Calculations on CH3C(C)CH3 adsorbed on Al-terminated D023-ZrAl3(110) with rev-vdW-DF2 (remark: this method missed its lab check) yield a formation energy (against CH4(g) and H2(g)) of 3.32 eV.